First-principles data

- monoclinic AlLaSSe [Pm]: r2SCAN (remark: doubtful: the cell and its end members may not have kept one structure) energy of mixing from LaAlSe2 and LaAlS2 in the P21/m structure 13.09 meV/atom